Calculated properties

crystal  symmetry  theory  result
Ti3GaC  Pmmm  DFT (r2SCAN)  first-neighbor distance r(Ti–C) 2.05 Å; first-neighbor distance r(Ti–Ga) 2.87 Å
LiSH  Pmc21  DFT (r2SCAN)  first-neighbor distance r(H–S) 1.34 Å; first-neighbor distance r(Li–S) 2.49 Å
monoclinic YMg14Zr  Pm  DFT (r2SCAN)  distance between nearest magnesium atoms 3.01 Å; first-neighbor distance r(Mg–Zr) 3.12 Å; first-neighbor distance r(Y–Zr) 3.14 Å
tetragonal Mg14ZnMnO16  P4/mmm  r2SCAN+U  first-neighbor distance r(Mg–O) 2.05 Å; first-neighbor distance r(Mn–O) 2.11 Å; first-neighbor distance r(Zn–O) 2.11 Å
orthorhombic Ca5Ni17Ge8  Amm2  DFT (r2SCAN)  first-neighbor distance r(Ni–Ge) 2.31 Å; distance between nearest nickel atoms 2.41 Å; first-neighbor distance r(Ca–Ni) 2.80 Å
tetragonal Pu5Ir3  I4/mcm  DFT (r2SCAN)  first-neighbor distance r(Pu–Ir) 2.83 Å
tetragonal Nb14VGa  P4/mmm  DFT (r2SCAN)  distance between nearest niobium atoms 2.81 Å; first-neighbor distance r(Nb–V) 2.81 Å; first-neighbor distance r(Nb–Ga) 2.87 Å
cubic ytterbium oxide  -  DFT (r2SCAN)  first-neighbor distance r(Yb–O) 2.20 Å
monoclinic HfBr2Cl6  C2/c  r2SCAN+rVV10  first-neighbor distance r(Hf–Cl) 2.31 Å; first-neighbor distance r(Br–Cl) 2.36 Å
La3Ga4Sn2  C2/m  DFT (r2SCAN)  distance between nearest gallium atoms 2.50 Å; first-neighbor distance r(Ga–Sn) 2.68 Å; first-neighbor distance r(La–Ga) 3.11 Å
Ca2Pd4InSb3  P-4m2  DFT (r2SCAN)  first-neighbor distance r(Pd–Sb) 2.59 Å; first-neighbor distance r(Pd–In) 2.70 Å; first-neighbor distance r(Ca–Sb) 3.37 Å
La2AuIn3  Pmm2  DFT (r2SCAN)  first-neighbor distance r(Au–In) 2.79 Å; distance between nearest indium atoms 2.87 Å; first-neighbor distance r(La–Au) 3.35 Å; first-neighbor distance r(La–In) 3.35 Å
monoclinic SiSeBr  P2/m  r2SCAN+rVV10  first-neighbor distance r(Si–Br) 2.21 Å; first-neighbor distance r(Si–Se) 2.29 Å
orthorhombic CsRhUS3  Cmcm  r2SCAN+rVV10  first-neighbor distance r(Rh–S) 2.31 Å; first-neighbor distance r(U–S) 2.68 Å; first-neighbor distance r(Cs–S) 3.48 Å
tetragonal TiIr3Ga2  P4/mmm  DFT (r2SCAN)  first-neighbor distance r(Ir–Ga) 2.61 Å; first-neighbor distance r(Ti–Ir) 2.72 Å
CeYCl5  P21/m  r2SCAN+U  first-neighbor distance r(Y–Cl) 2.73 Å; first-neighbor distance r(Ce–Cl) 2.87 Å